First-principles data

Within r²SCAN, Th3Ga4 (Immm) is found to have a mean atomic volume of 24.4 A^3/atom. Within r2SCAN+rVV10, MgGa2GeN4 (I-42m) is found to have a mean atomic volume of 11.5 A^3/atom. Within r²SCAN, Mo3InCd2Se8 (R-3m) is found to have a mean atomic volume of 24.9 A^3/atom. Pb3Mg (P-6m2) was studied in r²SCAN, where its mean atomic volume equals 28.9 A^3/atom.